Computed values

La7YSe12 (space group C2) / PET-OMAD-S (machine-learned potential) / ΔEf: -1.8 eV/atom
tetragonal barium lead oxide (space group I4/mcm), -2% biaxial strain in the (100) plane / MACE-MPA-0 (machine-learned potential) (remark: without LO-TO splitting) / highest optical phonon frequency at Γ: 627 cm-1